First-principles data

[r²SCAN] nonpolar orthorhombic Pbcn polymorph of HfO2 at cation fractions of 3.12% Si and 3.12% Ce, stress-free, Hf30SiCeO64 SQS supercell, one configuration (remark: not checked against measurements): energy relative to the polar orthorhombic Pca2_1 phase = 8.1 meV per formula unit
[GGA-PBEsol] N/Cl anion-site codoped P21/c monoclinic ZrO2 at 3.12% and 3.12% of anion sites respectively, unstrained Zr32O60N2Cl2 supercell (remark: not checked against measurements): energy relative to the polar orthorhombic Pca2_1 phase = -59.7 meV per formula unit
[DFT-LDA] Hf0.75Zr0.25O2 in the antipolar Pbca structure with a cation-site Ti doping level of 6.25%, stress-free, Hf23Zr7Ti2O64 SQS supercell, one configuration (remark: not checked against measurements): energy relative to the polar orthorhombic Pca2_1 phase = -16.1 meV per formula unit
[GGA-PBEsol] La/W co-doped tetragonal ZrO2 (P42/nmc) with 6.25% La and 3.12% W on the cation sites, stress-free, Zr29La2WO64 SQS supercell, one configuration (remark: the same calculation in r2SCAN+rVV10 missed its lab check): energy relative to the polar orthorhombic Pca2_1 phase = -7.8 meV per formula unit
[DFT-LDA] monoclinic HfO2:Se (P21/c, Se on 3.12% of anion sites), unstrained Hf32O62Se2 supercell (remark: not checked against measurements): energy relative to the polar orthorhombic Pca2_1 phase = -59.3 meV per formula unit
[DFT-LDA] HfO2 + 6.25 at.% Ba + 12.5 at.% Nb (cation basis), orthorhombic Pbca, antipolar, stress-free, Hf26Nb4Ba2O64 SQS supercell, one configuration (remark: not checked against measurements): energy relative to the polar orthorhombic Pca2_1 phase = -20.1 meV per formula unit
[r2SCAN+rVV10] P21/c Hf0.5Zr0.5O2 co-doped with 6.25% La on the cation sublattice and 3.12% Cl on the anion sublattice, stress-free, Hf15Zr15La2O62Cl2 SQS supercell, one configuration (remark: not checked against measurements): energy relative to the polar orthorhombic Pca2_1 phase = -36.7 meV per formula unit
[r²SCAN] non-polar o-HfO2 (Pbcn) containing Sr on 3.12% of the cation sites, charge-balancing vacancies on 1.56% of the O sites and excess uncompensated vacancies on 3.12% of the O sites, stress-free, Hf31SrO61 SQS supercell, one configuration (remark: not checked against measurements; an electronic state is unsure): energy relative to the polar orthorhombic Pca2_1 phase = 59.2 meV per formula unit